r²SCAN on HSE06 geometries predicts that gallium-site cobalt in IGZO (P2/m) (Ga and Zn ordered in rows, charge +1, spin 3/2, about Cs symmetry, nucleus: In with 6 O at 2.15 to 2.31 Å, 3.68 Å from the atom with the most spin) (remark: the ground state is unsure; the isotropic part lacks core polarization) has an indium-115 isotropic HFC constant of 0.66 MHz and a ¹¹⁵In dipolar hyperfine coupling T (A∥ = A_iso + 2T) of 0.23 MHz.
HSE06 hybrid DFT gives the nitrogen interstitial in bixbyite indium sesquioxide (charge 0, spin 1/2, about C1 symmetry, nucleus: In with 5 O at 2.12 to 2.24 Å and 1 N at 2.16 Å, 2.16 Å from the atom with the most spin) (remark: the isotropic part lacks core polarization) an indium-115 isotropic HFC constant of -50.7 MHz and a ¹¹⁵In dipolar hyperfine coupling T (A∥ = A_iso + 2T) of 6.48 MHz.
r²SCAN on HSE06 geometries predicts that a phosphorus self-interstitial in zinc-blende indium(III) phosphide (charge 0, spin 1/2, about Cs symmetry, nucleus: In with 4 P at 2.45 to 2.60 Å, 2.45 Å from the atom with the most spin) (remark: the isotropic part lacks core polarization; in a test radical the isotropic part was over 25% off the all-electron value) has an indium-115 isotropic HFC constant of -83.7 MHz and a ¹¹⁵In dipolar hyperfine coupling T (A∥ = A_iso + 2T) of -5.44 MHz.
HSE06 hybrid DFT gives a missing oxygen atom complexed with hafnium-site indium in monoclinic hafnium dioxide (P2_1/c) (charge +2, spin 1/2, on the O site with 3 Hf at a mean 2.08 Å, about C1 symmetry, nucleus: In with 6 O at 2.09 to 2.22 Å, part of the defect, 2.2 Å from the atom with the most spin) (remark: the isotropic part lacks core polarization) an indium-115 isotropic HFC constant of -126 MHz and a ¹¹⁵In dipolar hyperfine coupling T (A∥ = A_iso + 2T) of 2.32 MHz.